formula	symmetry	system	functional	remark	result
product complex for the gas-phase ligand-exchange reaction Hf(CH$_{3}$O)$_{2}$(CH$_{3}$)$_{2}$ + Al(CH$_{3}$)$_{3}$ → Hf(CH$_{3}$O)(CH$_{3}$)$_{3}$ + Al(CH$_{3}$O)(CH$_{3}$)$_{2}$	-	spin-zero state	PW6B95-D3(BJ)//ωB97X-D3(BJ)	not checked against measurements	enthalpy at 298 K relative to the separated reactants -129.4 kJ/mol
Si dangling bond back-bonded to three O atoms near the interface of SiO$_{2}$ on Si$_{0.5}$Ge$_{0.5}$(001) strained to Si	-	3.6 Å into the amorphous SiO2 from interface 2, total charge 0, reaction: Si-H + H2O → Si-OH + H2	RPBE	one path at one site in one model; an end point may not be fully relaxed; not checked against measurements	forward barrier 1.40 eV
SiH2SiH2 adsorbed on Sc/Si-terminated ScSi(010) (axes c < a < b)	-	-	rev-vdW-DF2	this method missed its lab check	formation energy (against SiH4(g) and H2(g)) -1.57 eV
adsorbate-free Pd(111)	-	Si atom (in Cl3Si; bonded to 3 Cl, and to 3 Pd of the surface) of reacted Si2Cl6 (split into Cl3Si (on Pd), 2 × Cl (on Pd) and ClSi (on Pd)), surface coverage 0.95 nm⁻²	r2SCAN+rVV10	other products may be lower	shortest bond length Si-Cl 2.10 Å; longest bond length Si-Cl 2.18 Å; shortest bond length Si-Pd (to the surface) 2.38 Å; longest bond length Si-Pd (to the surface) 2.47 Å; height above the adsorbate-free surface's top heavy atom 1.9 Å
uncoated hexagonal La$_{2}$O$_{3}$ (0001)	-	ordered monolayer of the carboxylic acid C19H38O2 (R-COOH → RCOO* + H*, R = octadecyl, H* on a surface anion), packing density 4.99 molecules/nm², 2 per supercell	rev-vdW-DF2	this kind of calculation missed its lab check; includes a rearrangement of the surface	monolayer thickness (from the uncoated surface's top atom to the molecules', not counting H) 19.6 Å
Si	-	As$_{\mathrm{Si}}$–Pt$_{\mathrm{Si}}$ complex, spin magnetic moments of 0 and 1 μB in charge states +1 and 0, respectively	DD-r2SCAN	the carrier changes its orbital on the way; from an extrapolated curve; such barriers missed their lab check, and real ones can be far lower	classical capture barrier from the configuration-coordinate curves (hole capture at charge 0) 0.44 eV
aqueous oxidation of the Si-H bond of SiH$_{2}$(GeH$_{3}$)-H (a SiGe cluster model) by H$_{2}$O$_{2}$ with F⁻	-	stepwise oxidation mechanism, with 3 additional explicit waters, etchant as a preformed complex at 1 M	ωB97M-V/C-PCM//B3LYP-D4	this method missed its lab check	Gibbs energy of the reactant complex relative to the separated reactants (25 °C) 34.5 kJ/mol; Gibbs energy of the first transition state relative to the separated reactants (Si-O forms and 2 H transfers, 25 °C) 71.1 kJ/mol; Gibbs energy of the intermediate relative to the separated reactants (adduct, 25 °C) 63.6 kJ/mol; Gibbs energy of the second transition state relative to the separated reactants (H-O forms, Si-H breaks, O-O breaks and H transfer, 25 °C) 122.4 kJ/mol; Gibbs energy of the product complex relative to the separated reactants (25 °C) -392.4 kJ/mol
aqueous conversion of [Ba(NO3)(OH)(H2O)7] (roughly tricapped trigonal prismatic, singlet, ligand bound by 1 O) to [Ba(NO3)(OH)(H2O)6] (dodecahedral, singlet, ligand bound by 1 O)	-	balanced by liquid water; ligand, in any protonation state: nitrate	r2SCAN-D4/SMD//B3LYP-D4 with no outer waters	not checked against measurements	standard Gibbs energy change at 25 °C 2.1 kJ/mol
Al(C2H5)2Cp adsorbed on Al/Cu-terminated η2-CuAl(001) (axes b < c < a)	-	-	detailed balance with unit sticking on r2SCAN+rVV10//rev-vdW-DF2	the same calculation in rev-vdW-DF2 missed its lab check on binding energies; an adsorbate's ring lies on the surface, and has nearly left its metal	log10 of the desorption rate constant in s⁻¹ (200 °C) 2.4; log10 of the desorption rate constant in s⁻¹ (300 °C) 5.5; log10 of the desorption rate constant in s⁻¹ (400 °C) 7.6
Al$_{3}$Ni$_{2}$	P$\bar{3}$m1	K diffusion via vacancies, substituting for Al, as a complex with a vacant Al site	r²SCAN	not checked against measurements; the host rearranges differently round the pair and the lone vacancy	solute-vacancy binding energy (positive if they attract) 3.66 eV
sinoite (Si$_{2}$N$_{2}$O)	-	V$_{\mathrm{O}}$–H$_{\mathrm{i}}$ complex, net charge +1 e	r²SCAN	such values missed their lab check; the H fills the vacancy; the frozen core may make Si's shifts 10 to 20% too large	initial-state Si 2p binding-energy shift from the perfect crystal (mean over 2 atoms 1.7 Å from the defect's centre) 1.18 eV; initial-state Si 2p binding-energy shift from the perfect crystal (mean over 2 atoms 3.4 Å from the defect's centre) 0.68 eV; initial-state Si 2p binding-energy shift from the perfect crystal (one atom 3.6 Å from the defect's centre) 0.66 eV
cubic Y2O3	Ia-3	Cl on O's site, charge 0, spin 1/2, about C1 symmetry, nucleus: O with 4 Y at 2.21 to 2.28 Å, 4.18 Å from the atom with the most spin	HSE06	-	net p spin on the atom (in its PAW sphere) 0.015 electrons